Calculated properties

r2SCAN run on rhombohedral Gd1 K1 S2 in R-3m, no. 166 finished: volumetric mass density = 4.08 g/cm³, ΔE vs. competing phases = -201 meV per atom, cohesive energy = 4.84 eV per atom
r2SCAN run on NiAs-type VP in P63/mmc, no spin finished: volumetric mass density = 5.12 g/cm³, cohesive energy = 4.92 eV per atom, Fermi-level density of states = 0.606 per eV per atom; vs expt.: VP (hexagonal, P63/mmc): density 4.7 g/cm³
r2SCAN run on tetragonal Sb2 V1 Zr5 in I4/mcm, no. 140 finished: volumetric mass density = 7.16 g/cm³, ΔE vs. competing phases = 6 meV per atom, cohesive energy = 5.34 eV per atom, Fermi-level density of states = 0.86 per eV per atom
r²SCAN+rVV10 run on cubic Cd3 Se4 Zn1 in P-43m, no. 215 finished: volumetric mass density = 5.56 g/cm³, ΔE vs. competing phases = 8 meV per atom, cohesive energy = 2.79 eV per atom
r2SCAN run on triclinic Fe4 O9 Ta2 in P-1, no. 2 finished: volumetric mass density = 7.29 g/cm³, ΔE vs. competing phases = 90 meV per atom, cohesive energy = 6.13 eV per atom
r2SCAN run on Sc2NS in R-3m finished: volumetric mass density = 3.94 g/cm³, ΔE vs. competing phases = 44 meV per atom, cohesive energy = 6.06 eV per atom, Fermi-level density of states = 0.36 per eV per atom
r²SCAN+U run on triclinic Mn1 O8 W2 Y1 in P-1, no. 2 finished: volumetric mass density = 7.29 g/cm³, ΔE vs. competing phases = 31 meV per atom
r²SCAN+rVV10 run on Ra3Sb2O in Cmcm finished: volumetric mass density = 7.03 g/cm³, ΔE vs. competing phases = 113 meV per atom, cohesive energy = 3.77 eV per atom, Fermi-level density of states = 0.24 per eV per atom